Relaxed structures from a DFT study of S on C's site next to S on C's site in C (Fd-3m)

They can include metastable forms, forms that only their symmetry keeps from distorting, and reference structures, such as a clean host or a free molecule. Many lattices were held, and may come from another functional. Learned potentials proposed many of the starting structures, and made any amorphous part.

A supercell with the defect (94 C and 2 S atoms, charge -1, net moment 1 μB), relaxed in r2SCAN:
96
Lattice="-7.1196 3.5598 3.5598 -7.1196 -5.3397 1.7799 0 1.7799 8.8994" pbc="T T T"
C -3.987 -2.214 1.337
C -2.23 -0.489 1.395
C -4.864 -3.086 2.245
C -3.116 -1.333 2.245
C -4.874 0.426 2.225
C -1.311 0.438 2.267
C -5.779 -2.207 3.134
C -7.564 -0.447 3.118
C -4.005 -0.448 3.122
C -5.769 1.304 3.104
C -2.212 1.332 3.133
C -7.485 -3.969 3.217
C -10.218 -3.127 4.01
C -8.453 -1.332 4.02
C -4.925 -1.304 4.024
C -6.685 0.438 4.014
C -3.123 0.439 4.003
C -4.914 2.214 3.983
C -6.645 -3.089 4.071
C -8.498 2.145 4.084
C -11.129 -2.236 4.875
C -7.562 -2.213 4.927
C -4.043 -2.176 4.892
C -9.349 -0.444 4.89
C -5.812 -0.441 4.914
C -2.225 -0.449 4.89
C -7.568 1.316 4.915
C -4.045 1.321 4.863
C -5.79 3.112 4.891
C -10.275 -1.331 5.746
C -3.188 2.193 5.719
C -8.463 -3.098 5.803
C -6.702 -1.338 5.827
C -3.126 -1.325 5.787
C -8.464 0.444 5.795
C -4.917 0.439 5.787
C -1.35 0.443 5.782
C -6.68 2.22 5.795
C -13.712 -1.259 5.868
C -9.419 -2.201 6.612
C -2.29 1.299 6.609
C -7.566 -4.001 6.703
C -5.791 -2.233 6.701
C -7.595 -0.457 6.706
C -4.017 -0.452 6.678
C -11.138 -0.413 6.661
C -5.787 1.326 6.683
C -9.355 1.366 6.66
C -7.552 3.113 6.698
C -12.047 -1.328 7.542
C -8.682 -1.195 7.465
C -10.306 0.564 7.512
C -6.622 -3.176 7.601
C -4.894 -1.347 7.569
C -6.686 0.426 7.584
C -3.122 0.445 7.551
C -8.457 2.225 7.566
C -4.89 2.234 7.556
C -6.667 4.009 7.587
C -9.482 -0.256 8.329
S -0.59 1.507 8.295
C -11.186 -2.2 8.386
C -3.973 1.343 8.448
C -5.759 -0.453 8.468
C -12.893 -0.432 8.483
C -7.562 1.329 8.454
C -5.763 3.105 8.455
C -7.235 -2.505 8.761
S -8.83 -2.111 8.97
C -10.341 -1.188 9.13
C -8.482 0.463 9.321
C -4.876 0.452 9.34
C -6.669 2.209 9.334
C -6.57 -1.351 9.404
C -12.018 0.459 9.364
C -3.062 2.17 9.389
C -11.087 -0.455 10.207
C -7.56 -0.47 10.235
C -9.34 1.338 10.232
C -5.772 1.328 10.232
C -7.551 3.092 10.218
C -3.955 3.088 10.229
C -5.695 -2.192 10.295
C -9.01 -2.497 10.56
C -11.943 -1.374 11.101
C -10.209 0.426 11.117
C -6.673 0.449 11.128
C -8.451 2.222 11.126
C -6.586 3.914 11.066
C -8.382 -1.349 11.236
C -12.819 -0.516 11.981
C -9.319 -0.454 12.036
C -11.112 1.315 12.009
C -9.352 3.097 12.019
C -11.988 0.421 12.901
C -10.239 2.213 12.896

A supercell with the defect (94 C and 2 S atoms, charge -1, net moment 1 μB), relaxed in HSE06:
96
Lattice="-7.1196 3.5598 3.5598 -7.1196 -5.3397 1.7799 0 1.7799 8.8994" pbc="T T T"
C -3.988 -2.213 1.337
C -2.229 -0.488 1.395
C -4.865 -3.086 2.245
C -3.116 -1.332 2.244
C -4.874 0.427 2.225
C -1.311 0.439 2.265
C -5.78 -2.207 3.133
C -7.564 -0.447 3.119
C -4.005 -0.448 3.122
C -5.769 1.304 3.105
C -2.213 1.332 3.133
C -7.486 -3.97 3.216
C -10.218 -3.126 4.01
C -8.453 -1.331 4.02
C -4.925 -1.303 4.023
C -6.684 0.439 4.013
C -3.123 0.44 4.003
C -4.914 2.214 3.983
C -6.644 -3.089 4.07
C -8.497 2.146 4.084
C -11.13 -2.236 4.875
C -7.562 -2.213 4.927
C -4.043 -2.176 4.892
C -9.35 -0.444 4.89
C -5.812 -0.441 4.914
C -2.225 -0.449 4.89
C -7.568 1.316 4.915
C -4.044 1.321 4.863
C -5.79 3.111 4.89
C -10.276 -1.33 5.745
C -3.186 2.195 5.721
C -8.462 -3.098 5.803
C -6.701 -1.338 5.826
C -3.126 -1.325 5.787
C -8.464 0.444 5.795
C -4.917 0.439 5.787
C -1.349 0.442 5.782
C -6.68 2.22 5.795
C -13.714 -1.26 5.866
C -9.42 -2.202 6.613
C -2.289 1.299 6.61
C -7.566 -4.001 6.702
C -5.792 -2.233 6.702
C -7.595 -0.456 6.706
C -4.017 -0.452 6.678
C -11.139 -0.414 6.661
C -5.787 1.326 6.683
C -9.355 1.367 6.659
C -7.552 3.113 6.697
C -12.048 -1.327 7.54
C -8.686 -1.193 7.465
C -10.308 0.566 7.51
C -6.622 -3.177 7.6
C -4.894 -1.347 7.569
C -6.686 0.427 7.584
C -3.121 0.444 7.551
C -8.457 2.225 7.565
C -4.889 2.234 7.556
C -6.667 4.009 7.586
C -9.483 -0.253 8.327
S -0.593 1.51 8.292
C -11.185 -2.201 8.384
C -3.973 1.344 8.448
C -5.76 -0.453 8.468
C -12.893 -0.433 8.482
C -7.562 1.33 8.454
C -5.764 3.106 8.455
C -7.233 -2.508 8.765
S -8.828 -2.104 8.971
C -10.341 -1.187 9.126
C -8.482 0.462 9.32
C -4.876 0.453 9.34
C -6.669 2.21 9.334
C -6.569 -1.35 9.406
C -12.017 0.459 9.363
C -3.063 2.17 9.389
C -11.087 -0.454 10.207
C -7.56 -0.469 10.235
C -9.34 1.339 10.232
C -5.772 1.329 10.232
C -7.551 3.093 10.218
C -3.956 3.088 10.229
C -5.696 -2.193 10.294
C -9.006 -2.5 10.561
C -11.943 -1.374 11.101
C -10.209 0.427 11.117
C -6.674 0.45 11.128
C -8.451 2.223 11.126
C -6.587 3.916 11.066
C -8.38 -1.348 11.236
C -12.82 -0.515 11.982
C -9.319 -0.454 12.035
C -11.113 1.316 12.009
C -9.352 3.098 12.018
C -11.989 0.422 12.901
C -10.239 2.214 12.897

A supercell with the defect (94 C and 2 S atoms, charge -1, net moment 1 μB), relaxed in PBEsol:
96
Lattice="-7.1196 3.5598 3.5598 -7.1196 -5.3397 1.7799 0 1.7799 8.8994" pbc="T T T"
C -3.987 -2.213 1.337
C -2.228 -0.488 1.395
C -4.864 -3.085 2.245
C -3.117 -1.332 2.245
C -4.874 0.427 2.225
C -1.311 0.439 2.266
C -5.78 -2.207 3.133
C -7.564 -0.447 3.119
C -4.005 -0.448 3.122
C -5.768 1.303 3.106
C -2.212 1.331 3.133
C -7.486 -3.97 3.217
C -10.218 -3.127 4.011
C -8.453 -1.331 4.021
C -4.925 -1.303 4.024
C -6.684 0.438 4.014
C -3.122 0.439 4.004
C -4.913 2.214 3.985
C -6.644 -3.088 4.071
C -8.5 2.143 4.085
C -11.129 -2.237 4.876
C -7.562 -2.213 4.927
C -4.044 -2.175 4.893
C -2.224 -0.45 4.89
C -9.349 -0.443 4.891
C -5.812 -0.441 4.915
C -7.566 1.317 4.914
C -4.043 1.32 4.865
C -5.788 3.11 4.891
C -10.275 -1.33 5.747
C -3.182 2.193 5.725
C -8.462 -3.099 5.803
C -6.701 -1.337 5.826
C -3.126 -1.325 5.787
C -8.463 0.445 5.795
C -4.916 0.439 5.788
C -1.348 0.44 5.782
C -6.678 2.22 5.795
C -13.712 -1.259 5.868
C -9.416 -2.202 6.614
C -2.287 1.292 6.612
C -7.565 -4.002 6.701
C -5.792 -2.232 6.701
C -7.593 -0.455 6.705
C -4.018 -0.453 6.679
C -11.138 -0.414 6.662
C -5.786 1.327 6.684
C -9.353 1.366 6.659
C -7.551 3.113 6.698
C -12.046 -1.327 7.542
C -8.68 -1.189 7.46
C -10.308 0.566 7.51
C -6.622 -3.178 7.596
C -4.895 -1.347 7.57
C -6.684 0.427 7.583
C -3.121 0.442 7.553
C -8.456 2.224 7.565
C -4.888 2.233 7.557
C -6.666 4.008 7.586
C -9.48 -0.252 8.331
S -0.593 1.509 8.29
C -11.183 -2.202 8.388
C -3.973 1.343 8.449
C -5.759 -0.452 8.468
C -12.891 -0.433 8.483
C -7.561 1.329 8.454
C -5.763 3.105 8.455
C -7.231 -2.506 8.759
S -8.831 -2.106 8.969
C -10.345 -1.182 9.132
C -8.482 0.462 9.321
C -4.876 0.453 9.34
C -6.668 2.209 9.334
C -6.57 -1.348 9.404
C -12.018 0.46 9.365
C -3.066 2.17 9.389
C -11.088 -0.452 10.21
C -7.564 -0.471 10.231
C -9.34 1.339 10.233
C -5.772 1.328 10.232
C -7.551 3.09 10.217
C -3.956 3.088 10.23
C -5.696 -2.194 10.294
C -9.011 -2.499 10.564
C -11.942 -1.374 11.102
C -10.21 0.427 11.119
C -6.674 0.45 11.128
C -8.451 2.222 11.126
C -6.585 3.912 11.063
C -8.382 -1.346 11.236
C -12.82 -0.515 11.982
C -9.32 -0.453 12.036
C -11.113 1.315 12.01
C -9.352 3.096 12.019
C -11.99 0.422 12.901
C -10.24 2.213 12.898

A supercell with the defect (94 C and 2 S atoms, charge -1, net moment 1 μB), relaxed in RPBE:
96
Lattice="-7.1196 3.5598 3.5598 -7.1196 -5.3397 1.7799 0 1.7799 8.8994" pbc="T T T"
C -3.988 -2.214 1.337
C -2.229 -0.488 1.395
C -4.865 -3.085 2.245
C -3.117 -1.333 2.245
C -4.875 0.427 2.225
C -1.311 0.439 2.266
C -5.78 -2.207 3.133
C -7.564 -0.447 3.118
C -4.005 -0.448 3.122
C -5.769 1.303 3.106
C -2.212 1.331 3.133
C -7.486 -3.971 3.216
C -10.218 -3.127 4.01
C -8.453 -1.331 4.02
C -4.925 -1.303 4.024
C -6.684 0.439 4.013
C -3.122 0.439 4.004
C -4.913 2.214 3.985
C -6.644 -3.088 4.071
C -8.499 2.144 4.084
C -11.13 -2.237 4.876
C -7.562 -2.213 4.927
C -4.043 -2.175 4.894
C -9.349 -0.443 4.891
C -5.812 -0.441 4.914
C -2.224 -0.45 4.89
C -7.567 1.317 4.914
C -4.043 1.32 4.865
C -5.789 3.11 4.891
C -10.275 -1.33 5.747
C -3.182 2.193 5.725
C -8.462 -3.099 5.803
C -6.7 -1.337 5.826
C -3.126 -1.325 5.788
C -8.463 0.445 5.795
C -4.916 0.439 5.788
C -1.348 0.441 5.782
C -6.679 2.22 5.795
C -13.713 -1.26 5.867
C -9.416 -2.203 6.614
C -2.285 1.295 6.614
C -7.565 -4.002 6.701
C -5.792 -2.232 6.7
C -7.593 -0.455 6.705
C -4.017 -0.452 6.679
C -11.138 -0.414 6.662
C -5.786 1.326 6.684
C -9.354 1.366 6.659
C -7.551 3.113 6.697
C -12.046 -1.327 7.542
C -8.679 -1.191 7.461
C -10.307 0.566 7.51
C -6.622 -3.177 7.596
C -4.894 -1.347 7.569
C -6.684 0.427 7.583
C -3.12 0.443 7.553
C -8.456 2.224 7.566
C -4.888 2.233 7.557
C -6.667 4.008 7.586
C -9.479 -0.253 8.331
S -0.594 1.509 8.29
C -11.184 -2.202 8.388
C -3.974 1.343 8.448
C -5.76 -0.452 8.467
C -12.892 -0.433 8.483
C -7.561 1.329 8.454
C -5.763 3.105 8.455
C -7.231 -2.507 8.759
S -8.831 -2.108 8.969
C -10.345 -1.184 9.133
C -8.482 0.461 9.322
C -4.876 0.453 9.34
C -6.669 2.209 9.334
C -6.571 -1.348 9.403
C -12.018 0.46 9.365
C -3.067 2.17 9.389
C -11.088 -0.453 10.21
C -7.564 -0.471 10.231
C -9.34 1.338 10.233
C -5.772 1.328 10.232
C -7.551 3.091 10.217
C -3.957 3.088 10.23
C -5.697 -2.194 10.293
C -9.011 -2.5 10.564
C -11.943 -1.374 11.102
C -10.21 0.427 11.118
C -6.674 0.449 11.128
C -8.451 2.222 11.126
C -6.586 3.913 11.064
C -8.383 -1.347 11.236
C -12.82 -0.515 11.982
C -9.32 -0.453 12.036
C -11.113 1.315 12.01
C -9.352 3.096 12.019
C -11.99 0.422 12.901
C -10.24 2.213 12.897
